{"formula": "Tb2Fe3Al", "sg": "R-3m", "xc": "r2SCAN+DMFT at 600 K with a fixed double counting, paramagnetic, from the conductivity under 0.5 eV", "plasma energy ħω_p from σ1(ω) below 0.5 eV in dynamical mean-field theory [eV]": 4.26}
{"formula": "MgMnFe", "sg": "Amm2", "case": "double counting: fixed, bands: r2scan, kelvin: 600, wavelength: 5000", "xc": "r2SCAN+DMFT at 600 K with a fixed double counting, paramagnetic, from the conductivity under 0.5 eV", "plasma energy ħω_p from σ1(ω) below 0.5 eV in dynamical mean-field theory [eV]": 4.08}
{"formula": "LaYMn4Si4", "sg": "P4/mmm", "case": "double counting: fixed, bands: r2scan, kelvin: 600, wavelength: 730", "xc": "r2SCAN+DMFT at 600 K with a fixed double counting, paramagnetic, from the conductivity under 0.5 eV", "plasma energy ħω_p from σ1(ω) below 0.5 eV in dynamical mean-field theory [eV]": 3.03}
{"formula": "MnCo3Ge2", "sg": "Pmma", "case": "double counting: fixed, bands: r2scan, kelvin: 600, wavelength: 5000", "xc": "r2SCAN+DMFT at 600 K with a fixed double counting, paramagnetic, from the conductivity under 0.5 eV", "plasma energy ħω_p from σ1(ω) below 0.5 eV in dynamical mean-field theory [eV]": 4.00}
{"formula": "CoV2S4", "sg": "C2/m", "xc": "r2SCAN+DMFT at 600 K with no U on the anions and a fixed double counting, paramagnetic, from the conductivity under 0.5 eV", "plasma energy ħω_p from σ1(ω) below 0.5 eV in dynamical mean-field theory [eV]": 2.97}
{"formula": "Ti2GeN", "sg": "P63/mmc", "xc": "r2SCAN+DMFT at 600 K with no U on the anions, paramagnetic, from the conductivity under 0.5 eV", "plasma energy ħω_p from σ1(ω) below 0.5 eV in dynamical mean-field theory [eV]": 5.45}
{"formula": "Mn13Ge2", "sg": "P-1", "xc": "r2SCAN+DMFT at 600 K with a fixed double counting, paramagnetic, from the conductivity under 0.5 eV", "plasma energy ħω_p from σ1(ω) below 0.5 eV in dynamical mean-field theory [eV]": 3.82}
{"formula": "Tb3Co2Ge3", "sg": "Cmcm", "xc": "r2SCAN+DMFT at 600 K with a fixed double counting, paramagnetic, from the conductivity under 0.5 eV", "plasma energy ħω_p from σ1(ω) below 0.5 eV in dynamical mean-field theory [eV]": 2.96}
{"formula": "Ba2Mn2O5", "sg": "Cmcm", "case": "double counting: following, bands: pbesol, kelvin: 600, wavelength: 633", "xc": "PBEsol+DMFT at 600 K with no U on the anions, paramagnetic, from the conductivity under 0.5 eV", "remark": "as a metal, which may be false", "plasma energy ħω_p from σ1(ω) below 0.5 eV in dynamical mean-field theory [eV]": 0.82}
{"formula": "TbFeSi", "sg": "P4/nmm", "xc": "r2SCAN+DMFT at 600 K with a fixed double counting, paramagnetic, from the conductivity under 0.5 eV", "plasma energy ħω_p from σ1(ω) below 0.5 eV in dynamical mean-field theory [eV]": 3.52}
{"formula": "Sc4TiN5", "sg": "I4/mmm", "xc": "r2SCAN+DMFT at 600 K with no U on the anions, paramagnetic, from the conductivity under 0.5 eV", "plasma energy ħω_p from σ1(ω) below 0.5 eV in dynamical mean-field theory [eV]": 3.80}
{"formula": "Fe2Ir", "sg": "I4/mmm", "case": "double counting: fixed, bands: r2scan, kelvin: 600, wavelength: 5000", "xc": "r2SCAN+DMFT at 600 K with a fixed double counting, paramagnetic, from the conductivity under 0.5 eV", "plasma energy ħω_p from σ1(ω) below 0.5 eV in dynamical mean-field theory [eV]": 5.44}